First-principles data

C6H18Cl2N18NiO4 [No. 143] | r²SCAN+rVV10 | valence band edge splitting ΔEv between spin channels: 0.10 eV | energy of the other spin channel's band edge above the conduction band minimum: 0.94 eV
AuMg4Pd2Pt [No. 166] | r²SCAN | mean atomic volume: 16 Å³ per atom
Ge4LaNi6 [No. 187] | r²SCAN | unscreened Drude plasma energy: 3.23 eV | smallest eigenvalue of the unscreened plasma frequency tensor: 2.86 eV | lowest plasmon energy ħω_pl: 16.15 eV | plasmonic quality factor −ε1/ε2 at 633 nm: 0.04 | total solar absorptance of an opaque surface: 45 % | fraction of daylight transmitted by a 10-nm-thick film: 30 %
Rh3Sr5 [No. 193] | r²SCAN | zz component of the Rh electric-field-gradient tensor in its principal axis system: -4.75 ×10²¹ V/m² | EFG asymmetry (Rh): 0.45
AgO6PdPt2 [No. 65] | r²SCAN | magnetic moment at the Ag site: 0.26 μB | magnetic moment at the Pd site: 0.06 μB | magnetic moment at the Pt site: 0.03 μB
CrRh2Zn [Fm-3m] | r²SCAN | g(EF): 0.37 per eV per atom
AuGa3Zr4 [No. 25] | r²SCAN | mean atomic volume: 20 Å³ per atom
Ca3Ga2Pd5 [No. 127] | r²SCAN | plasma energy ħω_p: 4.62 eV | rms band velocity at the Fermi level: 7.37 ×10⁵ m/s | ρλ: 17.9 ×10⁻¹⁶ Ω m² | min. plasma freq.: 3.05 eV | max. plasma freq.: 6.74 eV | product of bulk resistivity and mean free path (ρ0λ) along the optimal axis: 9.09 ×10⁻¹⁶ Ω m²
CeK3Pu2S6 [No. 12] | r²SCAN+rVV10 shifted to the HSE06 gap | n(589 nm) nearly ⊥ ab: 2.02 | index of refraction at 589 nm along a principal axis tilted 4° from a: 2.25 | refractive index along the b axis at 589 nm: 2.28
Co2CuHf [No. 123] | r²SCAN | magnetic moment at the Hf site: -0.19 μB | magnetic moment at the Co site: 0.73 μB | magnetic moment at the Cu site: -0.04 μB
CoCu7 [No. 225] | r²SCAN | Co 3d partial density of states at the Fermi level per eV per Co atom: 0.55 | Cu 3d partial density of states at the Fermi level per eV per Cu atom: 0.099
Ru3SiTi2 [No. 65] | r²SCAN | color coordinate L*: 80 | a* (CIELAB colour): -1 | b* coordinate in CIELAB colour space: -1 | CIELAB chroma C*: 2
Cr4FeV5 [No. 123] | r²SCAN | magnetization M: 0.3 μB/atom
Na2TlRhO4 [P2/m] | r²SCAN | Tl 6s electron count per atom (filled states): 0.9 | thallium 6s band centre (filled states only, valence band top at zero): -6.04 eV | Tl 6p electron count per atom (filled states): 0.7 | thallium 6p band centre (filled states only, valence band top at zero): -4.39 eV | Rh 4d electron count per atom (filled states): 7.3 | rhodium 4d band centre (filled states only, valence band top at zero): -2.21 eV
Au3Rh2Zr3 [No. 189] | r²SCAN | mean atomic volume: 18 Å³ per atom
Fe5O16P4 [No. 2] | r²SCAN+U | mean atomic volume: 12 Å³ per atom
Mg2Na14O9 [No. 147] | r²SCAN | O 2p electron count per atom (filled states): 5.4 | oxygen 2p band centre (filled states only, valence band top at zero): -0.73 eV
BaGaIn2Mg [No. 119] | r²SCAN | 400–700 nm absorption cross section per volume of a sphere in water in the small-particle limit: 14 μm²/μm³ | 700–1350 nm absorption cross section per volume of a sphere in water in the small-particle limit: 5.1 μm²/μm³
B4Mo5V [No. 83] | r²SCAN | stiffness matrix element C16: 7.5 GPa
BaCa2Si6 [No. 71] | r²SCAN | B0: 57 GPa
Cl6NpSn [No. 148] | r²SCAN+U | valence band edge splitting ΔEv between spin channels: 0.16 eV | energy of the other spin channel's band edge above the conduction band minimum: 0.82 eV
Cl4CoMg [No. 10] | r²SCAN+U+rVV10 | effective electron mass in the b direction: 16 mₑ
K3La3O8Pt [No. 166] | r²SCAN | calculated direct band gap with SOC: 1.76 eV
C14H28N4O18S2V2 [No. 2] | r²SCAN+rVV10 | hull distance: 130 meV per atom | crystal binding energy relative to isolated atoms: 4.62 eV atom⁻¹ | ρ: 1.99 g/cc